Simulation summary

* Hf<sub>3</sub>Fe<sub>8</sub>Sn (space group R3m): r²SCAN density of electronic states at ε<sub>F</sub> 0.38 per eV per atom